At the HSE06 on r²SCAN geometries level, a Zn atom (bonded to 5 O at 1.94 to 2.31 Å) in amorphous Ga-Zn oxide (Ga:Zn = 1:2) (defect-free, quenched sample 3) (remark: such values missed their lab check; a learned potential made the glass; the sign means little, as η is near 1) shows a C_Q (e²qQ/h) of ⁶⁷Zn of -21.3 MHz.

At the HSE06 on r²SCAN geometries level, a Zn atom (bonded to 4 O at 1.88 to 2.12 Å) in amorphous Ga-Zn oxide (Ga:Zn = 1:5) (defect-free, quenched sample 3) (remark: such values missed their lab check; a learned potential made the glass) shows a C_Q (e²qQ/h) of ⁶⁷Zn of 26.0 MHz.